First-principles data

| formula | system | functional | remark | lower limit of log10 of the uptake rate on Ru(0001) over that on Al2O3 (150 °C) | upper limit of log10 of the uptake rate on Ru(0001) over that on Al2O3 (150 °C) |
|---|---|---|---|---|---|
| bare Ru(0001) versus amorphous Al2O3 with 7.2 OH per nm² | initial uptake of bis(ethylcyclopentadienyl)ruthenium after the inhibitor aniline (100 Pa; a full layer wherever it stays), precursor at 10 Pa | transition-state theory on optB88-vdW//r2SCAN+rVV10 (no better than guessing on published processes) | r2SCAN+rVV10 missed its lab check on sticking probabilities; first steps on ideal surfaces, not a film's selectivity; one patch of a glass that a learned potential made; the limits are for a further step that takes 1 s or no time; the slab has a lower form; this approach missed its lab check on selectivity; uptake on Ru(0001) may be too high | 0.0 | 14.1 |